Mg3Au4Ga (P4/mmm) / r2SCAN meta-GGA / plasma frequency ωp 7.54 eV / rms Fermi velocity ⟨v_F²⟩^(1/2) 12.3 ×10⁵ m/s / interconnect figure of merit ρλ 10.8 ×10⁻¹⁶ Ω m² / minimum unscreened plasma frequency 7.16 eV / largest intraband plasma frequency 7.72 eV / resistivity–mean free path product along the best axis 10.4 ×10⁻¹⁶ Ω m²
VWCr2 (Fm-3m) / r2SCAN meta-GGA / plasma frequency ωp 5.78 eV / rms Fermi velocity ⟨v_F²⟩^(1/2) 5.79 ×10⁵ m/s / interconnect figure of merit ρλ 9.47 ×10⁻¹⁶ Ω m² / degree of spin polarization of the current -37 %
La2Pd4Si3Zn (P-4m2) / r2SCAN meta-GGA / plasma frequency ωp 4.00 eV / rms Fermi velocity ⟨v_F²⟩^(1/2) 4.99 ×10⁵ m/s / interconnect figure of merit ρλ 16.2 ×10⁻¹⁶ Ω m² / minimum unscreened plasma frequency 2.97 eV / largest intraband plasma frequency 4.42 eV / resistivity–mean free path product along the best axis 13.4 ×10⁻¹⁶ Ω m²
AgAl3La3Sn2 (P-62m) / r2SCAN meta-GGA / plasma frequency ωp 2.86 eV / rms Fermi velocity ⟨v_F²⟩^(1/2) 4.32 ×10⁵ m/s / interconnect figure of merit ρλ 26.8 ×10⁻¹⁶ Ω m² / minimum unscreened plasma frequency 2.39 eV / largest intraband plasma frequency 3.07 eV / resistivity–mean free path product along the best axis 23.6 ×10⁻¹⁶ Ω m²
CrIrMnV (F-43m) / r2SCAN meta-GGA / plasma frequency ωp 3.32 eV / rms Fermi velocity ⟨v_F²⟩^(1/2) 3.01 ×10⁵ m/s / interconnect figure of merit ρλ 15.1 ×10⁻¹⁶ Ω m² / degree of spin polarization of the current 71 %
GePt8Sr2 (Amm2) / r2SCAN meta-GGA / plasma frequency ωp 3.46 eV / rms Fermi velocity ⟨v_F²⟩^(1/2) 4.26 ×10⁵ m/s / interconnect figure of merit ρλ 18.9 ×10⁻¹⁶ Ω m² / minimum unscreened plasma frequency 3.08 eV / largest intraband plasma frequency 4.01 eV / resistivity–mean free path product along the best axis 15.0 ×10⁻¹⁶ Ω m²
LaY2Au2Zn2Si4 (Immm) / r2SCAN meta-GGA / plasma frequency ωp 3.83 eV / rms Fermi velocity ⟨v_F²⟩^(1/2) 5.99 ×10⁵ m/s / interconnect figure of merit ρλ 20.8 ×10⁻¹⁶ Ω m² / minimum unscreened plasma frequency 3.69 eV / largest intraband plasma frequency 4.02 eV / resistivity–mean free path product along the best axis 18.8 ×10⁻¹⁶ Ω m²
silver indium selenide (P3m1) / r2SCAN+rVV10 / plasma frequency ωp 1.13 eV / rms Fermi velocity ⟨v_F²⟩^(1/2) 2.61 ×10⁵ m/s / interconnect figure of merit ρλ 115 ×10⁻¹⁶ Ω m² / minimum unscreened plasma frequency 0.80 eV / largest intraband plasma frequency 1.26 eV / resistivity–mean free path product along the best axis 91.6 ×10⁻¹⁶ Ω m²